Computed values

crystal	system	functional	remark	result
gaseous Rh(acac)(chd)	name: (acetylacetonato)(1,3-cyclohexadiene)rhodium	binary-encounter-Bethe (BEB) theory on G0W0 levels//ωB97X-D3(BJ)	not checked against measurements	electron-impact total ionization cross section (TICS) at 8 eV 0.0923 Å²; electron-impact total ionization cross section (TICS) at 10 eV 1.56 Å²; electron-impact total ionization cross section (TICS) at 12 eV 3.50 Å²; electron-impact total ionization cross section (TICS) at 15 eV 7.69 Å²; electron-impact total ionization cross section (TICS) at 20 eV 16.0 Å²; electron-impact total ionization cross section (TICS) at 30 eV 27.9 Å²
gaseous IrCp(PMe3)	name: (cyclopentadienyl)(trimethylphosphine)iridium	binary-encounter-Bethe (BEB) theory on G0W0 levels//ωB97X-D3(BJ)	not checked against measurements	electron-impact total ionization cross section (TICS) at 8 eV 1.07 Å²; electron-impact total ionization cross section (TICS) at 10 eV 3.13 Å²; electron-impact total ionization cross section (TICS) at 12 eV 5.45 Å²; electron-impact total ionization cross section (TICS) at 15 eV 9.68 Å²; electron-impact total ionization cross section (TICS) at 20 eV 17.4 Å²; electron-impact total ionization cross section (TICS) at 30 eV 27.7 Å²
gaseous Co(iPr-amd)2	name: bis(N,N'-diisopropylacetamidinato)cobalt	binary-encounter-Bethe (BEB) theory on G0W0 levels//ωB97X-D3(BJ)	not checked against measurements	electron-impact total ionization cross section (TICS) at 8 eV 0.287 Å²; electron-impact total ionization cross section (TICS) at 10 eV 1.43 Å²; electron-impact total ionization cross section (TICS) at 12 eV 3.18 Å²; electron-impact total ionization cross section (TICS) at 15 eV 9.00 Å²; electron-impact total ionization cross section (TICS) at 20 eV 21.9 Å²; electron-impact total ionization cross section (TICS) at 30 eV 40.5 Å²
gaseous SiH2(SMe2)	name: (dimethyl sulfide)dihydridosilicon	binary-encounter-Bethe (BEB) theory on G0W0 levels//ωB97X-D3(BJ)	not checked against measurements	electron-impact total ionization cross section (TICS) at 8 eV 0.124 Å²; electron-impact total ionization cross section (TICS) at 10 eV 0.955 Å²; electron-impact total ionization cross section (TICS) at 12 eV 2.07 Å²; electron-impact total ionization cross section (TICS) at 15 eV 4.00 Å²; electron-impact total ionization cross section (TICS) at 20 eV 7.55 Å²; electron-impact total ionization cross section (TICS) at 30 eV 12.2 Å²
gaseous Mo(OH)2	name: dihydroxomolybdenum	binary-encounter-Bethe (BEB) theory on G0W0 levels//ωB97X-D3(BJ)	not checked against measurements	electron-impact total ionization cross section (TICS) at 8 eV 0.00242 Å²; electron-impact total ionization cross section (TICS) at 10 eV 0.482 Å²; electron-impact total ionization cross section (TICS) at 12 eV 1.12 Å²; electron-impact total ionization cross section (TICS) at 15 eV 2.54 Å²; electron-impact total ionization cross section (TICS) at 20 eV 4.70 Å²; electron-impact total ionization cross section (TICS) at 30 eV 7.44 Å²
gaseous Ni(PF3)	name: (trifluorophosphine)nickel	binary-encounter-Bethe (BEB) theory on G0W0 levels//ωB97X-D3(BJ)	not checked against measurements	electron-impact total ionization cross section (TICS) at 8 eV 0.0818 Å²; electron-impact total ionization cross section (TICS) at 10 eV 0.640 Å²; electron-impact total ionization cross section (TICS) at 12 eV 1.19 Å²; electron-impact total ionization cross section (TICS) at 15 eV 1.98 Å²; electron-impact total ionization cross section (TICS) at 20 eV 3.60 Å²; electron-impact total ionization cross section (TICS) at 30 eV 6.59 Å²
gaseous V(SiH3)3	name: tris(silyl)vanadium	binary-encounter-Bethe (BEB) theory on G0W0 levels//ωB97X-D3(BJ)	not checked against measurements	electron-impact total ionization cross section (TICS) at 8 eV 0.129 Å²; electron-impact total ionization cross section (TICS) at 10 eV 1.09 Å²; electron-impact total ionization cross section (TICS) at 12 eV 2.48 Å²; electron-impact total ionization cross section (TICS) at 15 eV 5.72 Å²; electron-impact total ionization cross section (TICS) at 20 eV 10.8 Å²; electron-impact total ionization cross section (TICS) at 30 eV 16.8 Å²
gaseous Mo(NtBu)2(NMe2)	name: bis(tert-butylimido)(dimethylamido)molybdenum	binary-encounter-Bethe (BEB) theory on Hartree-Fock orbitals with an ωB97M-V threshold	not checked against measurements	electron-impact total ionization cross section (TICS) at 8 eV 0.197 Å²; electron-impact total ionization cross section (TICS) at 10 eV 0.839 Å²; electron-impact total ionization cross section (TICS) at 12 eV 1.95 Å²
gaseous 4-MeOC6H4NH2	name: 4-methoxyaniline	binary-encounter-Bethe (BEB) theory on G0W0 levels//ωB97X-D3(BJ)	not checked against measurements	electron-impact total ionization cross section (TICS) at 8 eV 0.117 Å²; electron-impact total ionization cross section (TICS) at 10 eV 0.709 Å²; electron-impact total ionization cross section (TICS) at 12 eV 1.64 Å²; electron-impact total ionization cross section (TICS) at 15 eV 3.70 Å²; electron-impact total ionization cross section (TICS) at 20 eV 8.00 Å²; electron-impact total ionization cross section (TICS) at 30 eV 14.6 Å²
gaseous SiMe2Ph	name: dimethyl(phenyl)silicon	binary-encounter-Bethe (BEB) theory on G0W0 levels//ωB97X-D3(BJ)	not checked against measurements	electron-impact total ionization cross section (TICS) at 8 eV 0.163 Å²; electron-impact total ionization cross section (TICS) at 10 eV 0.791 Å²; electron-impact total ionization cross section (TICS) at 12 eV 2.02 Å²; electron-impact total ionization cross section (TICS) at 15 eV 4.71 Å²; electron-impact total ionization cross section (TICS) at 20 eV 10.3 Å²; electron-impact total ionization cross section (TICS) at 30 eV 18.0 Å²
gaseous In(allyl)2	name: bis(allyl)indium	binary-encounter-Bethe (BEB) theory on G0W0 levels//ωB97X-D3(BJ)	not checked against measurements	electron-impact total ionization cross section (TICS) at 8 eV 0.260 Å²; electron-impact total ionization cross section (TICS) at 10 eV 1.16 Å²; electron-impact total ionization cross section (TICS) at 12 eV 2.35 Å²; electron-impact total ionization cross section (TICS) at 15 eV 4.87 Å²; electron-impact total ionization cross section (TICS) at 20 eV 9.49 Å²; electron-impact total ionization cross section (TICS) at 30 eV 16.0 Å²
gaseous PdCp	name: (cyclopentadienyl)palladium	binary-encounter-Bethe (BEB) theory on G0W0 levels//ωB97X-D3(BJ)	not checked against measurements; a structure keeps a stray imaginary mode	electron-impact total ionization cross section (TICS) at 8 eV 0.318 Å²; electron-impact total ionization cross section (TICS) at 10 eV 1.29 Å²; electron-impact total ionization cross section (TICS) at 12 eV 2.75 Å²; electron-impact total ionization cross section (TICS) at 15 eV 5.30 Å²; electron-impact total ionization cross section (TICS) at 20 eV 9.42 Å²; electron-impact total ionization cross section (TICS) at 30 eV 15.1 Å²